Calculated properties

tetragonal MgY2ScN (P4/mmm)
functional: optB88-vdW
density of states within about 0.2 eV of the Fermi level: 0.693 states/eV per atom

monoclinic WPtS2Se2 (C2/m)
functional: vdW-DF3-opt2
density of states within about 0.2 eV of the Fermi level: 0.466 states/eV per atom

rhombohedral Ag2Ga2SSe3 (R3m), lattice fixed to that of In2Ga2SSe3
functional: HSE06+D3(BJ)
calculated band gap: 0.00 eV

tetragonal HfZrMoRh (P4mm), pressurized to 6 GPa
functional: PBEsol
remark: without LO-TO splitting
top optical phonon: 225 cm⁻¹

rhombohedral Cu4SiP (R-3m)
functional: PET-OMat-S (machine-learned potential)
shear modulus (Hill average): 41.19 GPa
Young's modulus (Hill average): 110.3 GPa
elastic constant C11: 167.2 GPa
elastic constant C12: 88.56 GPa
elastic constant C13: 84.87 GPa
elastic constant C33: 179.4 GPa

tetragonal LuBiV2O8 (I-4)
functional: PBEsol
lowest optical phonon at the zone centre (negative if imaginary): 91.61 cm⁻¹

cubic Pt6AuSb (Fm-3m)
functional: HSE06
density of states within about 0.2 eV of the Fermi level: 0.591 states/eV per atom

rhombohedral Ca3Al2Se6 (R3)
functional: r2SCAN
volume: 28.5 Å³ per atom